Calculated properties

Calculations on AgScSrTe3 [Cmcm] with GW (G0W0 from HSE06) yield a calculated E_gap of 1.52 eV.